With HSE06 at r2SCAN's lattice, we obtain for Mg on B's site next to interstitial H in BN (F-43m) (charge 0, nearly C3v symmetry) a bond length H-N (at the defect) of 0.993 Å and a distance H···N (to the nearest acceptor that the defect's H faces) of 1.708 Å.